{"formula": "Bi2Sb2Te3", "sg": "R-3m", "xc": "r²SCAN+rVV10", "volume [Å³/atom]": 33}